DFT results

ThTeO5 (Immm) by DFT-r2SCAN → electron DOS mass 0.43 m₀, m*e along the lightest axis 0.35 m₀, electron effective mass in the heaviest direction 0.50 m₀, energy separation to the next conduction band at the CBM 3.02 eV, hole DOS mass 6.25 m₀, smallest principal effective mass of holes 2.02 m₀
O8 Sn1 Ta2 Zn1 (P2, No. 3) by DFT-r2SCAN → electron DOS mass 1.64 m₀, m*e along the lightest axis 1.11 m₀, electron effective mass in the heaviest direction 2.85 m₀, energy separation to the next conduction band at the CBM 0.90 eV, hole DOS mass 5.47 m₀, smallest principal effective mass of holes 3.14 m₀
Ba2 Cd1 O6 Te1 (Fm3̄m, No. 225) by r2SCAN+rVV10 → electron DOS mass 0.26 m₀, m*e along the lightest axis 0.27 m₀, electron effective mass in the heaviest direction 0.27 m₀, energy separation to the next conduction band at the CBM 3.51 eV, hole DOS mass 7.61 m₀, smallest principal effective mass of holes 2.46 m₀
Al2 Hg1 O4 (Fd3̄m, No. 227) by DFT-r2SCAN → electron DOS mass 0.26 m₀, m*e along the lightest axis 0.27 m₀, electron effective mass in the heaviest direction 0.27 m₀, energy separation to the next conduction band at the CBM 3.00 eV, hole DOS mass 5.45 m₀, smallest principal effective mass of holes 1.16 m₀
Cl1 In1 Te1 (Pnnm, No. 58) by r2SCAN+rVV10 → electron DOS mass 0.27 m₀, m*e along the lightest axis 0.18 m₀, electron effective mass in the heaviest direction 0.39 m₀, energy separation to the next conduction band at the CBM 0.52 eV, hole DOS mass 2.04 m₀, smallest principal effective mass of holes 0.70 m₀
B1 SrO by DFT-r2SCAN → electron DOS mass 1.206 m₀, m*e along the lightest axis 0.521 m₀, electron effective mass in the heaviest direction 0.521 m₀, energy separation to the next conduction band at the CBM 4.69 eV, hole DOS mass 4.845 m₀, smallest principal effective mass of holes 1.406 m₀ [measured: electron mass = 0.77 m_e (polaron, Hall mobility)]
cubic perovskite NaTaO₃ by r2SCAN+rVV10 → electron DOS mass 2.092 m₀, m*e along the lightest axis 0.45 m₀, electron effective mass in the heaviest direction 0.45 m₀, energy separation to the next conduction band at the CBM 0.00 eV, hole DOS mass 9.148 m₀, smallest principal effective mass of holes 1.932 m₀
Ca5 P8 (C2/m, No. 12) by DFT-r2SCAN → electron DOS mass 1.25 m₀, m*e along the lightest axis 0.37 m₀, electron effective mass in the heaviest direction 2.89 m₀, energy separation to the next conduction band at the CBM 0.66 eV, hole DOS mass 1.44 m₀, smallest principal effective mass of holes 0.48 m₀
CuTeSeCl (P21/c) by r2SCAN+D4 → electron DOS mass 1.56 m₀, minimum energy separation to the next conduction band for states near the CBM 0.00 eV, m*e along the lightest axis 0.74 m₀, electron effective mass in the heaviest direction 5.76 m₀, energy separation to the next conduction band at the CBM 0.48 eV, hole DOS mass 3.94 m₀
Be1 Li1 Sb1 (P6₃mc, No. 186) by DFT-r2SCAN → electron DOS mass 1.41 m₀, m*e along the lightest axis 0.26 m₀, electron effective mass in the heaviest direction 1.43 m₀, energy separation to the next conduction band at the CBM 1.01 eV, hole DOS mass 0.35 m₀, smallest principal effective mass of holes 0.11 m₀
Ca₃PCl₃ perovskite by r2SCAN+rVV10 → electron DOS mass 1.31 m₀, m*e along the lightest axis 0.54 m₀, electron effective mass in the heaviest direction 0.54 m₀, energy separation to the next conduction band at the CBM 0.00 eV, hole DOS mass 1.23 m₀, smallest principal effective mass of holes 0.61 m₀
Br6 Ca2 Pb4 Se3 (P3̄m1, No. 164) by r2SCAN+rVV10 → electron DOS mass 0.45 m₀, m*e along the lightest axis 0.21 m₀, energy separation to the next conduction band at the CBM 0.81 eV, hole DOS mass 0.61 m₀, smallest principal effective mass of holes 0.33 m₀, separation ΔE between the top valence band and the next lower band at the hole band edge 0.63 eV